Calculated properties

compound  symmetry  system  functional  remark  result
unpassivated silicon (100) in the p(2×2) tilted-dimer structure  -  Si atom (in Cl2HSi; bonded to H and 2 Cl, and to Si of the surface) of reacted SiHCl3 (split into Cl2HSi (on Si) and Cl (on Si)), areal coverage of 0.85 per square nanometer  r²SCAN ΔSCF on r²SCAN+rVV10 geometries  not checked against measurements; other products may be lower  ΔEb(Si 2p3/2) relative to the Si site with bonds to H and 3 Cl in an isolated SiHCl₃ molecule -2.78 eV; initial-state part of the Si 2p3/2 shift (relative to Si bonded to H and 3 Cl in gaseous SiHCl3) -0.61 eV; final-state (screening) part of the Si 2p3/2 shift (relative to Si bonded to H and 3 Cl in gaseous SiHCl3) -2.17 eV
bare TiN(100) slab  -  reaction [C4H9S]* + Ru(tmm)(CO)3 → [C4H9S]Ru(tmm)(CO)2* + CO (Ru(tmm)(CO)3 = tricarbonyl(trimethylenemethane)ruthenium) at a full inhibitor layer of butanethiol (bound by BuSH → C4H9S* + ½ H2; 5.6 per nm²), less one molecule per cell,, 1.78 nm² surface unit cell, gas-phase pressure of 10 Pa  transition-state theory on optB88-vdW//r²SCAN+rVV10  not checked against measurements; from a constrained structure, not a true saddle; the reference layer relaxed to a lower form; with estimated vibrations  log10 of the first-order rate constant for reaction of the adsorbed species, in s⁻¹, at 250 °C -19.6
organosilicate glass (SiCOH) with one methyl group to three Si (modelled as Si30C10O55H30)  -  one CO2 molecule, at one cell's bottleneck, in a ring of 11 Si and 11 O atoms, centred 2.1 Å from the nearest atom of the undisturbed glass, closest contact O to H 2.34 Å  r²SCAN+rVV10  not checked against measurements; the glass is a bond-switching model  permeation energy barrier ΔE_perm (top of the easiest pathway through the glass, with the free gas as zero) 0.32 eV; diffusion activation energy ED (maximum along the most favourable pathway through the glass, measured from the most stable site) 0.74 eV; zero-point energy correction to the permeation barrier 0.03 eV
Cl⁻ production by DEA to gas-phase CHFCl₂ with CHFCl as the neutral fragment  -  -  B2GP-PLYP-D3(BJ)//ωB97X-D3(BJ)  not checked against measurements  thermodynamic threshold (T = 0 K) -0.20 eV
SnF₄⁻ + NH₃⁺ ion-pair channel of gas-phase SnF₄(NH₃) under electron impact  -  -  ωB97M-V//ωB97X-D3(BJ)  not checked against measurements  thermodynamic threshold (T = 0 K) 8.82 eV
4H-SiC  P63mc  Ge on C's site, 4H polytype, hexagonal (h) C site, neutral, 1e20 defects/cm³, averaged over directions  HSE06 (partly with r²SCAN force constants) + T-matrix and Boltzmann transport  the same calculation in r2SCAN missed its lab check  relative decrease in lattice thermal conductivity κL at 300 K 60 %; excess thermal resistivity at 300 K 3.1 m K/kW
F-43m InAs containing 6.6×10²⁰ cm⁻³ of Cd_In defects (3.7% of In sites)  -  periodically arranged neutral dopants, cell fixed to the undoped r2SCAN+rVV10 one  DFT-r2SCAN  the same calculation in HSE06 missed its lab check  SOC-induced change in optical effective mass (undoped host, rigid bands, same hole concentration) 23 %
third intermediate in the aqueous cleavage of the Si-O bond of Si(OH)3-OSiH3 (a cluster model of SiO2) by water (helped by acetic acid)  -  3 further explicit waters, etchant at 1 mol/L, associative path; at this point: adduct  ωB97M-V/SMD//B3LYP-D4  -  WBI of the Si–O bond to the leaving group 0.32; partial charge on the central Si from IAO population analysis 1.88 e; IAO charge q(O) of the leaving atom -0.85 e
reaction H2* + F* → HF* + H* on Si-terminated MnP-type RhSi(011) (axes b < a < c)  -  -  rev-vdW-DF2  this method missed its lab check; a lower path, on which other bonds change too, may exist  activation energy relative to the separately adsorbed reactants 1.52 eV
amorphous In-Ga-Zn oxide (In:Ga:Zn = 2:1:2)  -  In atom (bonded to 6 O; 2.66 Å from the defect) at interstitial H (charge +1; as a hydroxyl; nearest metals Ga at 2.4 Å, In at 2.4 Å, In at 2.7 Å, Zn at 2.8 Å and Zn at 3.0 Å)  DFT-r2SCAN  such values missed their lab check, which had only other elements; a learned potential made the glass; the sign means little, as η is near 1  ¹¹⁵In C_Q 139 MHz; ηQ 0.99
wz-GaN:Zn,Si with 8.33% Zn and 8.33% Si as percentages of all cation sites  -  (0001) film, +2% biaxial strain, one Ga₄₀Zn₄Si₄N₄₈ SQS  r²SCAN+rVV10  -  average Born effective charge of Ga perpendicular to the c axis 2.68 e; average Born effective charge of Ga along the c axis 2.79 e; average Born effective charge of Zn perpendicular to the c axis 1.92 e; average Born effective charge of Zn along the c axis 2.03 e; average Born effective charge of Si perpendicular to the c axis 3.17 e; average Born effective charge of Si along the c axis 3.27 e
wet-etch step in which aqueous OH⁻ breaks the Si-H bond of SiGe (modeled as the cluster Si(GeH₃)F₂-H)  -  associative pathway, 3 additional explicit waters, etchant concentration 1 mol/L  PBE0-D3(BJ)/SMD//B3LYP-D4  this method missed its lab check; in ωB97M-V/SMD it lies below a neighboring minimum, so is no barrier from that side  G(TS3, 2 H transfers) − ΣG(isolated reactants) at 25 °C 7.2 kJ/mol
gas-phase reaction CaEt2 → CaEt + Et  -  -  CCSD(T)//PBE0-D3(BJ)  not checked against measurements  BDE at 298 K 183.7 kJ/mol
gaseous Ta(O)H  -  name: hydridooxotantalum  CCSD(T)//ωB97X-D3(BJ)  not checked against measurements; spin-contaminated  anion VDE 1.50 eV
hafnia  #29  vacant hafnium site (Va(Hf)), μ_tot(q = -3) = 1 μB, μ_tot(q = -4) = 0 μB, q = -4 in a metastable atomic configuration  DFT-r2SCAN  one charge is never the lowest (negative U); such energies were too low in their lab check  vertical PL energy, conduction band electron captured by the defect at q = -3 2.25 eV; E_opt (vertical), electron photoionization to the conduction band from charge -4 4.60 eV; vertical emission energy for radiative hole capture at charge state -4 0.34 eV; vertical absorption energy for exciting a valence band electron to the defect at charge -3 2.69 eV
the reaction SiH2Cl2* → SiHCl2* + H* on Co/Si-terminated CoSi(100) precovered with 20.5 Co per nm²  -  1.17 nm² cell  harmonic transition-state theory on r²SCAN+rVV10//rev-vdW-DF2  the same calculation in rev-vdW-DF2 missed its lab check on clean surfaces' barriers; the energy of spin polarization is rev-vdW-DF2's; it may split as it lands; the saddle is mainly another motion than the bond's breaking; the slab's lower magnetic state isn't used; further bonds break past the saddle  log₁₀ of the forward rate constant kf (s⁻¹) at 200 °C 10.8; log₁₀ of the forward rate constant kf (s⁻¹) at 300 °C 11.1; log₁₀ of the forward rate constant kf (s⁻¹) at 400 °C 11.3